First-principles data

zinc- and silicon-codoped wurtzite Al$_{0.75}$Sc$_{0.25}$N, with 8.33% and 8.33% of cation sites occupied, respectively, zero external stress, random alloy modelled by one Al$_{28}$Sc$_{12}$Si$_4$Zn$_4$N$_{48}$ SQS
functional: r2SCAN+rVV10
remark: this method missed its lab check
optical permittivity perpendicular to c: 4.96
optical permittivity along c: 5.19